| Compound | Space group | Functional | Remark | Mixing energy relative to HgZnSnS4 and HgZnSnSe4 in the I-4 structure [meV/atom] |
|---|---|---|---|---|
| SnZnHgSe3S | #1 | HSE06 hybrid DFT | doubtful: it includes the strain energy of another functional's geometry | 2.058 |